compound, symmetry, system, theory, remark, result, measured
K2BaGeO4, C2, on the lattice of K2PbGeO4, LDA, doubtful, hole effective mass mh* harmonically averaged over directions 1.748 m_e, -
rhombohedral AlGa2InO6, R3, -, PBE, doubtful, hole effective mass mh* harmonically averaged over directions 1.512 m_e, -
rhombohedral AlIn4P5, R3m, "ε_[0001] = -1%, uniaxial", vdW-DF-cx, -, hole effective mass mh* harmonically averaged over directions 0.197 m_e, -
monoclinic CuGaO4Si, Cc, (001)-plane biaxial strain: -0.5%, r2SCAN, doubtful, hole effective mass mh* harmonically averaged over directions 5.842 m_e, -
tetragonal LaNaO6Sn2, I-42m, -, r2SCAN, doubtful, hole effective mass mh* harmonically averaged over directions 1.711 m_e, -
orthorhombic F2HfI2, Cmmm, at a pressure of 0.5 GPa, vdW-DF-C09, -, hole effective mass mh* harmonically averaged over directions 0.680 m_e, -
monoclinic B2GaInN4, Cm, -, PBEsol, -, hole effective mass mh* harmonically averaged over directions 0.686 m_e, -
HfSe3, -, "two-dimensional (2D) nanosheet, at the lattice parameters of HfTe3", PBEsol, -, hole effective mass mh* harmonically averaged over directions 0.266 m_e, -
orthorhombic NbO6Rb2Ta, Pmm2, -, PBEsol, doubtful, hole effective mass mh* harmonically averaged over directions 1.456 m_e, -
orthorhombic S3TeW2, Pmc2_1, -3.6% axial strain along [100] at fixed cross-section, PBE+D3(BJ), doubtful, hole effective mass mh* harmonically averaged over directions 1.217 m_e, -
h-BN, P63/mmc, at 3 GPa, r2SCAN+rVV10, doubtful, hole effective mass mh* harmonically averaged over directions 0.922 m_e, -
perovskite SrTaNO2, I4/mcm, -, r2SCAN, -, hole effective mass mh* harmonically averaged over directions 0.370 m_e, -
monoclinic HfO6Si2, C2, "biaxially strained by +1.6% in the (001) plane, cell otherwise fixed", PBE, doubtful, hole effective mass mh* harmonically averaged over directions 2.691 m_e, -
PbHfO3, Amm2, -1.2% biaxial strain in the (100) plane, GLLB-SC, -, hole effective mass mh* harmonically averaged over directions 0.670 m_e, -
monoclinic GeN4Si2, Pm, "biaxially strained by +2.4% in the (001) plane, cell otherwise fixed", GFN1-xTB (tight binding), -, hole effective mass mh* harmonically averaged over directions 1.955 m_e; strain energy 15.25 meV per atom; mean in-plane stress (negative in compression) 8.330 GPa, -
rhombohedral GaO3Sc, R3c, -, PBE, doubtful, hole effective mass mh* harmonically averaged over directions 2.107 m_e, -
tetragonal AlBN2, P-4m2, (110)-plane biaxial strain: +1%, PBEsol, -, hole effective mass mh* harmonically averaged over directions 0.695 m_e; strain energy 2.141 meV per atom; mean in-plane stress (negative in compression) 4.378 GPa, -
MgTiO3, Pm-3m, -, PBE+U, doubtful, hole effective mass mh* harmonically averaged over directions 1.409 m_e, -
orthorhombic Hf3O8Zr, Amm2, "ε_[100] = -1.6%, uniaxial", optB88-vdW, -, "hole effective mass mh* harmonically averaged over directions 1.234 m_e; strain energy 2.046 meV per atom; uniaxial stress (+ tensile, − compressive) -3.760 GPa", -
α-GaO4P, P3_121, "biaxially strained by +2.4% in the (0001) plane, cell otherwise fixed", PBE, doubtful, hole effective mass mh* harmonically averaged over directions 5.411 m_e, -
tetragonal N4PbSi2, I-42d, -, mBJ, doubtful, hole effective mass mh* harmonically averaged over directions 3.295 m_e, -
MgO, -, -, revPBE+D3(BJ), -, hole effective mass mh* harmonically averaged over directions 0.884 m_e; G_VRH 134.1 GPa; VRH Young's modulus 314.6 GPa; elastic stiffness constant C11 316.4 GPa; elastic stiffness constant C12 82.13 GPa, "shear modulus = 130.3 GPa (periclase, 298 K, isotropic average), Young's modulus = 300 GPa (cubic, polycrystal, 293 K), C11 = 294 GPa (periclase, single crystal, 298 K), C12 = 95.1 GPa (periclase, single crystal, 298 K)"
rhombohedral GaN2Sc, R-3m, "ε_[11-20] = -3%, uniaxial", PBEsol, doubtful, hole effective mass mh* harmonically averaged over directions 0.704 m_e, -
rhombohedral AsI3, R-3, +1.6% axial strain along [1-100] at fixed cross-section, rev-vdW-DF2, doubtful, hole effective mass mh* harmonically averaged over directions 0.872 m_e, -